Computed values

With r2SCAN+rVV10, we obtain for a near-interface As-Ga3 dangling bond for HfO2 on GaAs(110) (1.2 Å into the GaAs from interface 2, the lower (110) face of GaAs against HfO2, total charge 0, reaction: As• + HF → As-F + H) (remark: one path at one site in one model; the dangling bond's spin starts on another atom; the released atom ends up bonded, not free; an end point may not be fully relaxed; the path dips below its start; the reactants have a lower arrangement; not checked against measurements) a ΔE_IS vs. DB⁰ + HF(g) of 0.03 eV.
With r²SCAN, we obtain for a vacancy of O next to interstitial H in α-quartz SiO2 (P3221) (net spin 0 μB at charge +3 and 1 μB at charge +2) (remark: one charge is never the lowest (negative U); the pair isn't bound at some charges; an unsure charge correction; from an extrapolated curve; such barriers missed their lab check, and real ones can be far lower) a nonradiative electron capture barrier in the Marcus approximation, charge state +3 before capture of 0.49 eV and a Marcus activation energy for hole capture by the defect in charge state +2 of 0.00 eV.